Calculated properties

LDA gives lead tin selenide (Pb4SnSe5) (I4/mmm) (+0.75% [100]/[001] shear strain) a mean distance to the nearest neighbour of 2.989 Å, a shortest distance from Sn to its first shell of neighbours of 2.946 Å and a longest distance from Sn to its first shell of neighbours of 3.008 Å.